Ru₂Co₅Ni₃ (P3m1, no. 156) by DFT-HSE06 -> density of states within about 0.4 eV of the Fermi energy 0.431 states/eV per atom, spin polarization P close to the Fermi level -36.44 %, largest local spin magnetic moment μ_spin 2.177 μB